YMoN3 (space group P21/m) by GGA-PBEsol → volume 15.1 Å^3/atom
HgZn₂Te₃ (space group No. 156), (11-20) surface, film thickness 6.6 Å by DFT-LDA → electron affinity 3.85 eV